First-principles data

## BN (Fmm2), freestanding sheet, thickness of 5 layers
rev-vdW-DF2 results
ionisation energy: 6.04 eV

## YCuOTe (P3m1), (11-20) surface, 8.0 Å film
PBE results
mean NN distance: 2.276 Å
vertical distance between the film's topmost and bottommost nuclei: 7.846 Å
shortest interatomic distance d_min: 2.051 Å

## Si3Ge2C3 (Cmm2)
GFN1-xTB (tight binding) results
highest zone-center phonon frequency of the computed cell: 625.0 cm⁻¹

## ordered W0.75Mo0.25O3 (Cm), N(O) defect (site 6 of 7), x_N = 4.17%
r2SCAN results
remark: doubtful
largest local spin magnetic moment μ_spin: 0.560 μ_B